Ta4Co2C (Fd-3m): calculated and measured properties

### Lattice constant a
| source | value | notes |
|---|---|---|
| DFT-PBE | 11.66 Å | calculated |
| expt. | 11.59 Å | eta (filled Ti2Ni type) |